When PtAl (P213) is measured, a = 4.866 Å (FeSi type). Within PBE0, B20 PtAl is found to have an a of 4.872 angstrom.